Calculated properties

Ge2CO2, 2D slab
functional: PBEsol
electron affinity: 5.8 eV

MnFe2Co4Ni5 (Pmmm), +3.6% uniaxial strain along [001]
functional: PBEsol
net moment: 1.4 μB per atom

Fe2Pt3PdNi2 (Pmm2)
functional: PBE
net moment: 1.2 μB per atom

Pb3TeO6 (Cmcm, No. 63), on the lattice of Pb3SeO6
functional: LAK
theoretical smallest direct gap: 1.020 eV

Ni2TeCS2 (P21), +1% biaxial strain in the (001) plane
functional: PBE
lattice constant a: 5.403 Å
lattice constant b: 6.000 Å
lattice constant c: 5.965 Å
density: 5.532 g/cm³
mean distance to the nearest neighbour: 2.031 Å
longest distance from C to its first shell of neighbours: 2.100 Å

CuFeCl4, 2D slab, +1% biaxial strain in its plane
functional: PBEsol
mean distance to the nearest neighbour: 2.379 Å
height between the outermost atoms: 2.862 Å
shortest distance from Fe to its first shell of neighbours: 2.399 Å
longest distance from Fe to its first shell of neighbours: 2.433 Å

SrVOF4 (Fdd2)
functional: PBE+U
theoretical gap between filled and empty bands at the mesh's k-points, which can be wider than the band gap (0 if under 0.1 eV): 2.85 eV

RuIrCo (P3m1, No. 156)
functional: AM05
density of states within about 0.4 eV of the Fermi level: 1.214 states/eV per atom
largest spin moment on one atom: 1.314 μB

CuV2O4 (P-1, No. 2)
functional: PBE+U
net moment: 0.4 μB per atom

PbWO5 (Amm2)
functional: PBEsol
volume: 15 Å³ per atom

ZnSc2O4 spinel
functional: PBE
hole mass (harmonic mean over directions): 0.950 m_e

InGa3Se2S2 (P3m1)
functional: r²SCAN+D4
remark: without LO-TO splitting
top optical phonon: 328 cm⁻¹

SnSeTe (P-3m1, No. 164), on the lattice of MoSeTe
functional: HSE03
theoretical band gap: 0.0 eV

GeCo (Pm-3m, No. 221), spins alternating (111) planes
functional: LDA
remark: doubtful: it includes the strain energy of another functional's geometry
energy relative to the ferromagnetic start: 26.41 meV per Co atom

Cr3P2O8 (P21/c, No. 14)
functional: PBE+U
volume: 12 Å³ per atom

HfSe2, 2D slab, +1.6% uniaxial strain in its plane, at right angles to a shortest lattice vector
functional: PBEsol
lowest optical phonon at the zone centre (negative if imaginary): 96.75 cm⁻¹

ordered Co2Ge0.25Si0.75 (Imm2, No. 44), at 4 GPa
functional: PBEsol
theoretical band gap: 0.0 eV

cubic WC
functional: PBEsol
energy of formation: 0.2 eV per atom
measured: WC (P-6m2): formation enthalpy -8.9 kcal/mol (298 K)

RuNiAl2 (Cmmm, No. 65), +3% uniaxial strain along [100]
functional: PBE+D2
theoretical band gap: 0.0 eV

In5GaS6, 2D slab
functional: r2SCAN
mean distance to the nearest neighbour: 2.474 Å
height between the outermost atoms: 5.217 Å
lattice constant a: 3.826 Å
lattice constant b: 19.93 Å
mean distance from the S site to its 3 nearest neighbours: 2.496 Å

tetragonal HfO2
functional: PBEsol
remark: doubtful
static permittivity: 61
measured: HfO2 (phase not stated): static permittivity 25 (298 K)

SbBr4 (Cmmm, No. 65)
functional: r²SCAN+rVV10
remark: doubtful: it includes the strain energy of another functional's geometry
energy of formation: -0.7 eV per atom

Mg3Al2N4 (C2/c, No. 15), +2.4% uniaxial strain along [100]
functional: r2SCAN
volume: 11 Å³ per atom

GeBi2Te4, 2D slab, -0.8% biaxial strain in its plane
functional: PBEsol
mean distance to the nearest neighbour: 2.993 Å
height between the outermost atoms: 11.20 Å
shortest distance from Bi to its first shell of neighbours: 3.020 Å
longest distance from Bi to its first shell of neighbours: 3.216 Å